Calculations on an O atom (bonded to 1 In, 1 Ga and 2 Zn; 3.51 Å from the defect) at interstitial H (charge -1; as a hydroxyl; nearest metals Zn at 2.2 Å, Zn at 2.3 Å, Ga at 2.4 Å, In at 2.7 Å and In at 3.0 Å) in InGaZnO₄ (amorphous) with r2SCAN meta-GGA (remark: such values missed their lab check; a learned potential made the glass; it may ionize in a larger cell; metals trap two of the electrons, and in HSE06 such forms are almost never as stable as charge +1; includes a lasting rearrangement of the glass) yield a quadrupole coupling C_Q of ¹⁷O of 2.73 MHz and a field-gradient asymmetry η of 0.58.
Calculations on an O atom (bonded to 2 Ga and 1 Zn; to 3 Ga and 1 Zn without the defect; 3.98 Å from the defect) at interstitial H (charge -1; as a hydroxyl; nearest metals Zn at 2.4 Å, Ga at 2.5 Å, Zn at 2.6 Å, Ga at 2.7 Å and Zn at 2.7 Å) in a-In–Ga–Zn–O with cation ratio In:Ga:Zn = 1:2:1 with LAK on r2SCAN geometries (remark: such values missed their lab check; a learned potential made the glass; it may ionize in a larger cell; metals trap two of the electrons, and in HSE06 such forms are almost never as stable as charge +1) yield a quadrupole coupling C_Q of ¹⁷O of 3.93 MHz.
Calculations on an O atom (bonded to 4 In; 3.94 Å from the defect) at interstitial H (charge -1; as a hydroxyl; nearest metals Ga at 2.6 Å, In at 2.6 Å, Ga at 2.6 Å, In at 2.7 Å and Ga at 3.1 Å) in amorphous In-Ga-Zn oxide (In:Ga:Zn = 2:2:1) with r2SCAN meta-GGA (remark: such values missed their lab check; a learned potential made the glass; it may ionize in a larger cell; metals trap two of the electrons, and in HSE06 such forms are almost never as stable as charge +1; the sign means little, as η is near 1) yield a quadrupole coupling C_Q of ¹⁷O of -1.98 MHz and a field-gradient asymmetry η of 0.99.
With r2SCAN meta-GGA, we obtain for an O atom (bonded to 2 In and 1 Ga; 2.75 Å from the defect) at an O vacancy holding one H (charge +1; as H on metal; the missing O was bonded to 3 In and 1 Ga; nearest metals Ga at 1.8 Å, In at 2.3 Å, In at 2.4 Å, In at 2.8 Å and In at 3.7 Å) in a-In-Ga-O (cation ratio In:Ga = 3:1) (remark: such values missed their lab check; a learned potential made the glass) a quadrupole coupling C_Q of ¹⁷O of 4.17 MHz and a field-gradient asymmetry η of 0.36.